Computed values

zirconium niobium antimonide ZrNb2Sb (Cmcm)
functional: r2SCAN meta-GGA
elastic stiffness constant C11: 196 GPa
elastic stiffness constant C12: 82.6 GPa
elastic stiffness constant C13: 129 GPa
elastic stiffness constant C22: 241 GPa
elastic stiffness constant C23: 129 GPa
elastic stiffness constant C33: 194 GPa